First-principles data

gas-phase dissociative ionization e⁻ + SiH3(iPr) → SiH3⁺ + iPr + 2 e⁻; r2SCAN-D4//ωB97X-D3(BJ) (remark: not checked against measurements); thermodynamic threshold (T = 0 K): 11.39 eV
production of OH⁻ plus SiCl2 by dissociative attachment of a free electron to vapor-phase SiCl2(OH); CCSD(T)//ωB97X-D3(BJ) (remark: not checked against measurements); thermodynamic threshold (T = 0 K): 1.77 eV